First-principles data

We ran r2SCAN+SOC on Sr4Pd8BiSb3 [Fmm2] (remark: doubtful: it includes the strain energy of another functional's geometry) and found that its energy of formation is -0.76 eV per atom. When Lu3In3Te2Se4 [P1] is calculated with WC (remark: doubtful: it includes the strain energy of another functional's geometry), the energy of formation is -1.13 eV per atom. When Ba2Mn2CoNiP4 [C222] is calculated with DFT-LDA, the energy of formation is -0.96 eV per atom. We ran DFT-LDA on Fe4Ir4Mn4AlGa3 [P-43m] (remark: doubtful) and found that its energy of formation is -0.13 eV per atom. We ran rev-vdW-DF2 on barium thioaluminate [P4/nbm] (remark: doubtful: it includes the strain energy of another functional's geometry) and found that its energy of formation is -1.66 eV per atom. When Ba2SrCaSe4 [P2/m] is calculated with AM05 (remark: doubtful: it includes the strain energy of another functional's geometry), the energy of formation is -2.00 eV per atom. When Zr6CN4O [C2] is calculated with MACE-MPA-0 (machine-learned potential), the energy of formation is -1.78 eV per atom. When La2Zn2AsSbO2 [P4mm] is calculated with TM (remark: doubtful: it includes the strain energy of another functional's geometry), the energy of formation is -1.87 eV per atom. When In3Ga2AsSb4 [Cm] is calculated with r2SCAN+rVV10+SOC (remark: doubtful: it includes the strain energy of another functional's geometry), the energy of formation is -0.22 eV per atom. We ran mBEEF on V3Mo2Sn [Cmmm] (remark: doubtful: it includes the strain energy of another functional's geometry) and found that its energy of formation is -0.11 eV per atom. When CaSn2Bi2 [R-3m] is calculated with DFT (PBEsol), the energy of formation is -0.30 eV per atom. When ZrTi6N7 [I4/mmm] is calculated with BEEF-vdW, the energy of formation is -1.63 eV per atom. We ran SevenNet-0 (machine-learned potential) on Cu3AgBi2O8 [P-1] and found that its energy of formation is -0.78 eV per atom. When Hf2CuGa2 [P4/mbm] is calculated with HSE06 hybrid DFT (remark: doubtful: it includes the strain energy of another functional's geometry), the energy of formation is -0.44 eV per atom. We ran HSE06 hybrid DFT on Zr2Co2Al [Immm] (remark: doubtful: it includes the strain energy of another functional's geometry) and found that its energy of formation is -0.24 eV per atom. We ran PET-MAD-S 1.6 (machine-learned potential) on PbCdSn2Se2S2 [C2/m] and found that its energy of formation is -0.55 eV per atom.